PBEsol run on SrZnSi (P63/mmc) (remark: doubtful) finished: phonon contribution to the basal-plane electrical resistivity at 300 K = 42.89 μΩ·cm, 300 K lattice-scattering resistivity along c = 168.0 μΩ·cm, dimensionless electron–phonon coupling λel-ph = 0.205, electron MFP at 300 K = 9.262 nm
PBEsol run on TaIrGe (P-6m2), on the lattice of HfIrGe finished: phonon contribution to the basal-plane electrical resistivity at 300 K = 32.28 μΩ·cm, 300 K lattice-scattering resistivity along c = 29.25 μΩ·cm, dimensionless electron–phonon coupling λel-ph = 0.236, electron MFP at 300 K = 9.992 nm
r2SCAN run on HfTa2B6 (P6/mmm) (remark: doubtful) finished: phonon contribution to the basal-plane electrical resistivity at 300 K = 8.849 μΩ·cm, 300 K lattice-scattering resistivity along c = 8.663 μΩ·cm, dimensionless electron–phonon coupling λel-ph = 0.561, electron MFP at 300 K = 9.822 nm
PBEsol run on BaZn (P4/mmm), on the lattice of BaMg finished: phonon contribution to the basal-plane electrical resistivity at 300 K = 44.58 μΩ·cm, 300 K lattice-scattering resistivity along c = 45.15 μΩ·cm, dimensionless electron–phonon coupling λel-ph = 0.692, electron MFP at 300 K = 3.805 nm